{"formula": "orthorhombic CsGaH4 (100) surface", "sg": "Pnma", "case": "14.8-Å-thick slab", "xc": "HSE06 hybrid DFT", "remark": "doubtful: the cells may differ in a second way, such as a distortion that only some of them made, so their differences needn't come from the stated change", "computed E_gap [eV]": 5.79}